{"compound": "non-crystalline SiO2 with 4.1 surface OH groups per square nanometer", "system": "reaction O-H* + Ru(chd)(CO)3 → O-Ru(CO)3(chd·H)* (Ru(chd)(CO)3 = tricarbonyl(1,3-cyclohexadiene)ruthenium) at a full inhibitor layer of acetic acid (bound by AcOH + OH* → C2H3O2* + H2O; 3.4 per nm²), less one molecule per cell,, 10 Pa gas pressure, 1.45 nm² cell", "method": "transition-state theory on HSE06-D3(BJ)//r2SCAN+rVV10", "remark": "not checked against measurements; an unconfirmed saddle; one patch of a glass that a learned potential made; the slab has a lower form; with estimated vibrations", "lg(k/s⁻¹) for the reaction starting from the adsorbed state, 250 °C": -1.9}
{"compound": "non-crystalline HfO2 with 6.7 surface OH groups per square nanometer", "system": "reaction O-H* + HfI4 → O-HfI3* + HI at a full inhibitor layer of butylphosphonic acid (bound by BuPO3H2 + OH* → PC4H10O3* + H2O; 3.3 per nm²), 10 Pa gas pressure, 1.19 nm² cell", "method": "transition-state theory on ωB97M-V//r2SCAN+rVV10", "remark": "not checked against measurements; from a constrained structure, not a true saddle; one patch of a glass that a learned potential made; the true top may be higher; with estimated vibrations", "lg(k/s⁻¹) for the reaction starting from the adsorbed state, 250 °C": 2.9}
{"compound": "bare Cu(111)", "system": "reaction Hf(NMe2)4 → Hf(NMe2)3* + NMe2* (Hf(NMe2)4 = tetrakis(dimethylamido)hafnium) at a full inhibitor layer of butylamine (bound by BuNH2 → C4H10N* + ½ H2; 6.1 per nm²), less one molecule per cell,, 1.48 nm² cell, gas at 10 Pa", "method": "transition-state theory on rev-vdW-DF2//r2SCAN+rVV10", "remark": "not checked against measurements; a surface atom is drawn up, over an unknown barrier; from a constrained structure, not a true saddle; the inhibitors move aside, over an unknown barrier; with estimated vibrations", "lg(k/s⁻¹) for the reaction starting from the adsorbed state, 250 °C": -27.4}
{"compound": "bare W(110)", "system": "reaction C5H13O2Si* + H2O → C5H14O3Si + H* at a full inhibitor layer of trimethoxy(propyl)silane (bound by Si(nPr)(OMe)3 → SiC5H13O2* + CH2O* + ½ H2; 2.0 per nm²), 1.48 nm² cell, gas at 10 Pa", "method": "transition-state theory on optB88-vdW//r2SCAN+rVV10", "remark": "r2SCAN+rVV10 missed its lab check on layers' densities and losses; a lower path may exist; other bonds change too; the reference surface relaxed to a lower form; with estimated vibrations", "lg(k/s⁻¹) for the reaction starting from the adsorbed state, 250 °C": 3.3}
{"compound": "bare Mo(110) slab", "system": "reaction [C4H9S]* + Mo(NtBu)2(NMe2)2 → NMe2* + [C4H9S]Mo(NtBu)2(NMe2) (Mo(NtBu)2(NMe2)2 = bis(tert-butylimido)bis(dimethylamido)molybdenum) at a full inhibitor layer of butanethiol (bound by BuSH → C4H9S* + ½ H2; 5.9 per nm²), 10 Pa gas pressure, 1.54 nm² cell", "method": "transition-state theory on rev-vdW-DF2//r2SCAN+rVV10", "remark": "not checked against measurements; a surface atom is drawn up, over an unknown barrier; an inhibitor lifts off the surface, over an unknown barrier; from a constrained structure, not a true saddle; with estimated vibrations", "lg(k/s⁻¹) for the reaction starting from the adsorbed state, 250 °C": -71.1}
{"compound": "AlN(0001) fully covered by NH2 and NH3 in a 3:1 ratio, one per top Al site", "system": "reaction N-H* + HfCp2Me2 → N-Hf(C5H5)Me2* + CpH (HfCp2Me2 = bis(cyclopentadienyl)dimethylhafnium), 10 Pa gas pressure, 1.00 nm² cell", "method": "transition-state theory on rev-vdW-DF2//r2SCAN+rVV10", "remark": "this method missed its lab check on sticking probabilities; crowded by its periodic images; the polar slab has an unscreened field", "lg(k/s⁻¹) for the reaction starting from the adsorbed state, 250 °C": -12.4}
{"compound": "amorphous Ta2O5 with 4.7 OH nm⁻² after the reaction O-H* + MoO2Cl2 → O-MoO2Cl* + HCl", "system": "reaction MoO2Cl* + H2 → MoHOCl(OH)*, 10 Pa gas pressure, 1.27 nm² cell", "method": "transition-state theory on optB88-vdW//r2SCAN+rVV10", "remark": "not checked against measurements; one patch of a glass that a learned potential made; the adsorbed and transition states count from slightly different forms of the surface; the precursor's own reaction is doubtful; the reference surface relaxed to a lower form; the slab has a lower form; with estimated vibrations", "lg(k/s⁻¹) for the reaction starting from the adsorbed state, 250 °C": -4.7}
{"compound": "bare Ru(0001)", "system": "reaction HfCp(NMe2)3 → Hf(C5H5)(NMe2)2* + NMe2* (HfCp(NMe2)3 = (cyclopentadienyl)tris(dimethylamido)hafnium) at a full inhibitor layer of pyridine (bound by pyridine → pyridine*; 2.5 per nm²), 1.57 nm² cell, gas at 10 Pa", "method": "transition-state theory on rev-vdW-DF2//r2SCAN+rVV10", "remark": "not checked against measurements; the inhibitors move aside, over an unknown barrier; with estimated vibrations", "lg(k/s⁻¹) for the reaction starting from the adsorbed state, 250 °C": -8.0}
{"compound": "non-crystalline TiO2 with 4.1 surface OH groups per square nanometer", "system": "reaction [C2H3O2]* + MoO2Cl2 → Cl* + [C2H3O2]MoO2Cl* at a full inhibitor layer of acetic acid (bound by AcOH + OH* → C2H3O2* + H2O; 4.1 per nm²), less one molecule per cell,, 10 Pa gas pressure, 1.46 nm² cell", "method": "transition-state theory on HSE06-D3(BJ)//r2SCAN+rVV10", "remark": "not checked against measurements; from a constrained structure, not a true saddle; one patch of a glass that a learned potential made; with estimated vibrations", "lg(k/s⁻¹) for the reaction starting from the adsorbed state, 400 °C": 6.6}
{"compound": "amorphous Si3N4 with 4.3 NH2 and 4.3 NH per nm²", "system": "reaction N-H* + CoCp(CO)2 → N-Co(CO)2* + CpH (CoCp(CO)2 = dicarbonyl(cyclopentadienyl)cobalt), 1.16 nm² cell, gas at 10 Pa", "method": "transition-state theory on rev-vdW-DF2//r2SCAN+rVV10", "remark": "this method missed its lab check on sticking probabilities; its edge-sharing tetrahedra may be unusually reactive; one patch of a glass that a learned potential made; the slab has a lower form; with estimated vibrations", "lg(k/s⁻¹) for the reaction starting from the adsorbed state, 250 °C": -5.0}
{"compound": "TiN(100) (clean surface)", "system": "reaction Ru(EtCp)2 → C14H17Ru* + H* (by C-H scission, on the surface's metal atoms; Ru(EtCp)2 = bis(ethylcyclopentadienyl)ruthenium) at a full inhibitor layer of butyltrihydroxysilane (bound by Si(nBu)(OH)3 → SiC4H11O3* + ½ H2; 5.6 per nm²), 10 Pa gas pressure, 1.78 nm² cell", "method": "transition-state theory on optB88-vdW//r2SCAN+rVV10", "remark": "not checked against measurements; a surface atom is drawn up, over an unknown barrier; from a constrained structure, not a true saddle; its electronic state is in doubt; with estimated vibrations", "lg(k/s⁻¹) for the reaction starting from the adsorbed state, 250 °C": -70.6}
{"compound": "Cl-terminated Si(100)-(2×1), one Cl per surface dimer atom", "system": "reaction HfCl4 → HfCl3* + Cl* (opening one of the surface's Si-Si bonds), 10 Pa gas pressure, 1.18 nm² cell", "method": "transition-state theory on HSE06-D3(BJ)//r2SCAN+rVV10", "remark": "r2SCAN+rVV10 missed its lab check on sticking probabilities; a higher saddle may lie on the way; a lower path may exist; the saddle covers only part of the step; with estimated vibrations", "lg(k/s⁻¹) for the reaction starting from the adsorbed state, 250 °C": -10.4}